Simulation summary

According to r²SCAN, 1T-PtTe2 has a bulk modulus of 40 GPa.

At the r²SCAN level, In4 Se4 Sn1 (space group Pa-3, No. 205) shows a bulk modulus of 27 GPa.